Crystal	Symmetry	Method	Shear modulus [GPa]	Young's modulus [GPa]
ZrNi2Be3	P6/mmm	r²SCAN+rVV10	89	226
O1 Sc2	P$\bar{3}$m1	DFT (r2SCAN)	75	184
MgCd	Pmma	r²SCAN+rVV10	29	74
Ga1 Gd3 S6	Cmc2$_{1}$	DFT (r2SCAN)	31	81
Al3 Hf3 N1	Fd$\bar{3}$m	DFT (r2SCAN)	100	247
Ir1 O6 Sr3	P2$_{1}$/c	DFT (r2SCAN)	48	126
Mn3Os13	Amm2	DFT (r2SCAN)	208	514
Ba6PtCu	R-3	DFT (r2SCAN)	7	18
Pr12Ni6Ge	Im-3	DFT (r2SCAN)	12	34
ZnTaO3	P-1	DFT (r2SCAN)	48	132
Ge1 O1 Zr3	Cmcm	DFT (r2SCAN)	83	212
Cd3 I2	C2/m	r²SCAN+D4	10	26